{"compound": "WMoN2", "space_group": "Pnnm, #58", "system": "+1.6% biaxial strain in the (001) plane, other dimensions held", "method": "PET-OMat-S (machine-learned potential)", "E_strain [meV/atom]": 13.38, "mean in-plane normal stress in the tension-positive convention [GPa]": 12.78}
{"compound": "S", "space_group": "P3121, #152", "system": "+1.5% biaxial strain in the (0001) plane", "method": "revPBE+D3", "E_strain [meV/atom]": 0.769, "mean in-plane normal stress in the tension-positive convention [GPa]": 0.295}
{"compound": "TiTa3Co8", "space_group": "P3m1, #156", "system": "-0.75% uniaxial strain along [0001]", "method": "EAM (force field)", "E_strain [meV/atom]": 0.495, "uniaxial tensile stress (negative in compression) [GPa]": -1.586}
{"compound": "Cs2TeI6", "space_group": "Fm-3m", "system": "+2% uniaxial strain along [111], other dimensions held", "method": "MACE-MPA-0+D3(BJ) (machine-learned potential)", "E_strain [meV/atom]": 1.261, "uniaxial tensile stress (negative in compression) [GPa]": 0.425}
{"compound": "Mn5NiSnGe", "space_group": "Amm2", "system": "-1.5% uniaxial strain along [001]", "method": "MACE-MPA-0 (machine-learned potential)", "E_strain [meV/atom]": 1.299, "uniaxial tensile stress (negative in compression) [GPa]": -2.047}
{"compound": "MgZnSiO4", "space_group": "Imma, #74", "system": "+1.6% biaxial strain in the (001) plane, other dimensions held", "method": "MACE-MPA-0 (machine-learned potential)", "E_strain [meV/atom]": 5.242, "mean in-plane normal stress in the tension-positive convention [GPa]": 4.973}
{"compound": "K2Te3", "space_group": "Pnma, #62", "system": "+1.5% biaxial strain in the (001) plane", "method": "DFT (PBEsol)", "E_strain [meV/atom]": 0.986, "mean in-plane normal stress in the tension-positive convention [GPa]": 0.414}
{"compound": "LaMnFeGe2", "space_group": "I-4m2, #119", "system": "+4.5% uniaxial strain along [110], other dimensions held", "method": "MACE-MPA-0 (machine-learned potential)", "E_strain [meV/atom]": 13.53, "uniaxial tensile stress (negative in compression) [GPa]": 4.909}
{"compound": "HfZr6TiN8", "space_group": "P2/m, #10", "system": "-1.5% uniaxial strain along [010]", "method": "SevenNet-l3i5 (machine-learned potential)", "E_strain [meV/atom]": 2.515, "uniaxial tensile stress (negative in compression) [GPa]": -4.539}
{"compound": "MgZnTe2", "space_group": "R3m, #160", "system": "-1.5% uniaxial strain along [11-20], other dimensions held", "method": "MACE-MPA-0 (machine-learned potential)", "E_strain [meV/atom]": 1.534, "uniaxial tensile stress (negative in compression) [GPa]": -1.029}
{"compound": "GeSi2O6", "space_group": "C2, #5", "system": "+2.4% uniaxial strain along [100], other dimensions held", "method": "rigid-ion Morse (force field)", "E_strain [meV/atom]": 1.781, "uniaxial tensile stress (negative in compression) [GPa]": 1.798}
{"compound": "w-AlN", "system": "+1.5% biaxial strain in the (0001) plane, other dimensions held", "method": "DFT (PBEsol)", "E_strain [meV/atom]": 7.245, "mean in-plane normal stress in the tension-positive convention [GPa]": 7.269}
{"compound": "Fe2Co4InSi", "space_group": "R-3m, #166", "system": "+2% biaxial strain in the (0001) plane", "method": "MACE-MPA-0 (machine-learned potential)", "E_strain [meV/atom]": 10.95, "mean in-plane normal stress in the tension-positive convention [GPa]": 7.035}
{"compound": "TaNbP2", "space_group": "Imm2", "system": "+0.5% uniaxial strain along [010]", "method": "MACE-MPA-0 (machine-learned potential)", "E_strain [meV/atom]": 0.358, "uniaxial tensile stress (negative in compression) [GPa]": 1.481}
{"compound": "purple plague (AuAl2)", "system": "-0.8% uniaxial strain along [001]", "method": "EAM (force field)", "E_strain [meV/atom]": -0.166, "uniaxial tensile stress (negative in compression) [GPa]": 0.329}
{"compound": "Tl8C4Te2SeS", "space_group": "R3m, #160", "system": "+2% biaxial strain in the (11-20) plane, other dimensions held", "method": "DFT (PBEsol)", "remark": "doubtful", "E_strain [meV/atom]": 6.194}
{"compound": "In2GaAlO6", "space_group": "R3", "system": "+3% uniaxial strain along [0001], other dimensions held", "method": "MACE-MPA-0+D3(BJ) (machine-learned potential)", "E_strain [meV/atom]": 7.369, "uniaxial tensile stress (negative in compression) [GPa]": 7.166}
{"compound": "InGaAl2N4", "space_group": "Pm, #6", "system": "+1.5% shear strain between [001] and [010]", "method": "PET-OMat-S (machine-learned potential)", "E_strain [meV/atom]": 0.781, "shear stress component [GPa]": 1.394}
{"compound": "LaB12Pb", "space_group": "P4/mmm, #123", "system": "+2% biaxial strain in the (001) plane, other dimensions held", "method": "PET-MAD-S 1.6 (machine-learned potential)", "E_strain [meV/atom]": 10.34, "mean in-plane normal stress in the tension-positive convention [GPa]": 7.744}
{"compound": "Fe2SSe", "system": "2D sheet, +3% uniaxial strain along a shortest lattice vector, other dimensions held", "method": "PET-OMat-S+D3(BJ) (machine-learned potential)", "E_strain [meV/atom]": 5.421, "uniaxial membrane stress (negative in compression) [N/m]": 1.813}
{"compound": "TiSiO4", "space_group": "P2, #3", "system": "-1.5% uniaxial strain along [001]", "method": "SevenNet-l3i5 (machine-learned potential)", "E_strain [meV/atom]": 0.924, "uniaxial tensile stress (negative in compression) [GPa]": -0.896}
{"compound": "Sn2SSe3", "space_group": "P3m1, #156", "system": "-1% biaxial strain in the (0001) plane", "method": "PET-OMat-S+D3(BJ) (machine-learned potential)", "E_strain [meV/atom]": 1.909, "mean in-plane normal stress in the tension-positive convention [GPa]": -1.243}
{"compound": "Bi2Te2S", "space_group": "R-3m", "system": "+0.8% biaxial strain in the (0001) plane", "method": "PBE+D3(BJ)", "E_strain [meV/atom]": 0.808, "mean in-plane normal stress in the tension-positive convention [GPa]": 0.571}
{"compound": "Ca2VN3", "space_group": "C2/c, #15", "system": "+2.25% biaxial strain in the (001) plane, other dimensions held", "method": "PET-OMAD-S (machine-learned potential)", "E_strain [meV/atom]": 9.357, "mean in-plane normal stress in the tension-positive convention [GPa]": 4.580}